First-principles data

CuMg2 in Pnma, wavelength: 633, thickness: 10 by r2SCAN, for the best-conducting or the mean polarisation → energy ħω_pl of the lowest plasma resonance (highest-conductivity or mean polarisation) 10.72 eV
Y2MgGe2 in P4/mbm by r2SCAN, for the best-conducting or the mean polarisation → energy ħω_pl of the lowest plasma resonance (highest-conductivity or mean polarisation) 14.90 eV
PtCa2 in Pnma by r2SCAN, for the best-conducting or the mean polarisation → energy ħω_pl of the lowest plasma resonance (highest-conductivity or mean polarisation) 10.10 eV
ZnRu2Zr in Fm-3m by r2SCAN, for the best-conducting or the mean polarisation → energy ħω_pl of the lowest plasma resonance (highest-conductivity or mean polarisation) 14.64 eV
Bi3Na2K in P4/mmm by r2SCAN+rVV10, for the best-conducting or the mean polarisation → energy ħω_pl of the lowest plasma resonance (highest-conductivity or mean polarisation) 3.64 eV
SrNiCuGe in R3m, wavelength: 633, thickness: 10 by PBEsol, for the best-conducting or the mean polarisation → energy ħω_pl of the lowest plasma resonance (highest-conductivity or mean polarisation) 12.18 eV
AlIn5Sr2 in P4/mmm by r2SCAN, for the best-conducting or the mean polarisation → energy ħω_pl of the lowest plasma resonance (highest-conductivity or mean polarisation) 11.63 eV
Ta2SbS4 in P-3m1 by r2SCAN+rVV10, for the best-conducting or the mean polarisation → energy ħω_pl of the lowest plasma resonance (highest-conductivity or mean polarisation) 21.09 eV